Calculated properties

crystal; symmetry; method; D_calc [g/cc]; formation energy ΔEcp relative to the most competing phases [meV atom⁻¹]; energy of cohesion [eV per atom]
ordered Cd0.5Zn0.5Te0.5Se0.5; No. 160; r2SCAN+rVV10; 5.65; 32; 2.70